DFT results

We ran r2SCAN with HSE06's shift on amorphous Ta$_{24.8}$Ge$_{4.4}$O$_{70.8}$ (remark: a learned potential made the glass) and found that its computed Tauc gap is 4.73 eV and its refractive index at 633 nm is 2.036.
We ran r2SCAN with HSE06's shift on amorphous Ge14Se58S14Te14 (remark: a learned potential made the glass; this method failed a lab check: Tauc gap, between like materials) and found that its computed Tauc gap is 1.35 eV.
When amorphous Al$_{21.4}$Si$_{15.5}$O$_{63.1}$ is calculated with r2SCAN with HSE06's shift (remark: a learned potential made the glass), the computed Tauc gap is 6.11 eV and the refractive index at 633 nm is 1.599.
When amorphous Si–B–O–N (28.8 at.% Si, 8.1 at.% B, 49.9 at.% O and 13.3 at.% N) is calculated with r2SCAN with HSE06's shift (remark: a learned potential made the glass), the computed Tauc gap is 5.44 eV and the refractive index at 633 nm is 1.581.
When amorphous Hf59Nb20La11Al10 oxide is calculated with r2SCAN with HSE06's shift (remark: a learned potential made the glass), the computed Tauc gap is 4.51 eV and the refractive index at 633 nm is 2.085.
We ran r2SCAN with HSE06's shift on amorphous GeSbPSe (atomic ratio Ge:Sb:P:Se = 23:31:7:39) (remark: a learned potential made the glass; this method failed a lab check: Tauc gap, between like materials) and found that its computed Tauc gap is 0.489 eV.
We ran r2SCAN with HSE06's shift on amorphous GeAsSe (atomic ratio Ge:As:Se = 25:44:31) (remark: a learned potential made the glass; this method failed a lab check: Tauc gap, between like materials) and found that its computed Tauc gap is 0.994 eV.
We ran r2SCAN with HSE06's shift on amorphous La$_{22.2}$Pb$_{22.2}$O$_{55.6}$ (remark: a learned potential made the glass) and found that its computed Tauc gap is 2.56 eV and its refractive index at 633 nm is 2.291.
When amorphous Si$_{19.8}$Y$_{14.4}$B$_{1.8}$O$_{64}$ is calculated with r2SCAN with HSE06's shift (remark: a learned potential made the glass), the computed Tauc gap is 6.35 eV and the refractive index at 633 nm is 1.702.
When amorphous Si–Zr–O–N (35.7 at.% Si, 2.7 at.% Zr, 31.4 at.% O and 30.2 at.% N) is calculated with r2SCAN with HSE06's shift (remark: a learned potential made the glass), the computed Tauc gap is 4.00 eV and the refractive index at 633 nm is 1.838.
We ran r2SCAN with HSE06's shift on amorphous Si$_{20}$Y$_{6}$Al$_{4.9}$Ti$_{4.2}$O$_{64.9}$ (remark: a learned potential made the glass) and found that its computed Tauc gap is 4.79 eV and its refractive index at 633 nm is 1.660.
When amorphous Si–Ca–O–N (23.7 at.% Si, 17.1 at.% Ca, 48.5 at.% O and 10.7 at.% N) is calculated with r2SCAN with HSE06's shift (remark: a learned potential made the glass), the computed Tauc gap is 5.57 eV and the refractive index at 633 nm is 1.700.